{"compound": "tetragonal CaZrO3", "space_group": "#99", "method": "DFT (PBE)", "E_f [eV per atom]": -3.16, "experiment": "CaZrO3 (perovskite, Pnma): formation enthalpy = -1766.9 kJ/mol, or -3.6625 eV/atom (298.15 K)"}
{"compound": "V4Cr2O9F3", "space_group": "Amm2", "method": "r2SCAN meta-GGA", "largest local magnetic moment (spin contribution) [μB]": 2.910}